Computed values

compound & case & theory & remark & Bader charge of Cu (ground state) [e] & Bader charge of Cu (with the core hole, counting its charge) [e] & range of the initial-state Cu 2p3/2 shifts over the like atoms (highest less lowest) [eV] \\
\hline
bare Cu(111) & surface Cu atom (bonded to 9 Cu, and to Br of the adsorbate; level with the adsorbate-free surface's top heavy atom; one of 5 alike) beside reacted SiBr4 (split into Br3Si (on Cu) and Br (on Cu)), coverage 1.14 per nm² & r2SCAN on r2SCAN+rVV10 geometries & other products may be lower & 0.10 & 0.59 & 0.14 \\